Calculated properties

DFT (LDA) predicts that FeSi2 (Fm-3m) (remark: without LO-TO splitting) has a highest phonon wavenumber at q = 0 (without LO–TO splitting) of 331 cm⁻¹.
DFT-PBEsol gives CuBaF₃ (Pm3̄m) (remark: without LO-TO splitting) a highest phonon wavenumber at q = 0 (without LO–TO splitting) of 374 cm⁻¹.
DFT-HSE06 gives double perovskite Rb₂NaInF₆ (remark: without LO-TO splitting) a highest phonon wavenumber at q = 0 (without LO–TO splitting) of 507 cm⁻¹.
PET-OMat-S (machine-learned potential) gives TaVPt₆ (Cmmm) (biaxial ε_∥ = +1.6%, (001) plane) (remark: without LO-TO splitting) a highest phonon wavenumber at q = 0 (without LO–TO splitting) of 181 cm⁻¹.